Simulation summary

one-shot HSE06 on r2SCAN+rVV10 orbitals and geometries gives an unsupported 8-cation-layer (101) slab cleaved from ferroelectric o-ZrO₂ (Pca21) (P along c, 1 Cl⁻ added to the P+ surface and 1 H⁺ to the P− surface per 37 Å²) (remark: not checked against measurements; sensitive to the arrangement of H; the k-mesh can miss a band edge) an ionization potential E_vac − E_VBM at the positively polarized surface of 7.95 eV, an ionisation potential at the negatively polarised face of 6.80 eV, an electron affinity χ of the positively poled surface of 2.74 eV, an E_vac − E_CBM at the negative polar face of 1.60 eV and a calculated band gap (counting any surface states) of 5.21 eV.